Task: estimate the DFT-PBE result for rutile SnO2 in P42/mnm.
Answer: hole effective mass (harmonic mean over directions) 1.507 m_0